DFT results

SnGe2 (001) surface (I4_1/amd), 4.5-Å-thick slab passivated with hydrogen by HISS (remark: doubtful: this k-mesh is coarse for a metal) -> ionization potential 5.82 eV
CoGeTe (Pbca), (001) surface, 11.0 Å film by DFT (PBEsol) -> surface energy γ 0.92 J/m^2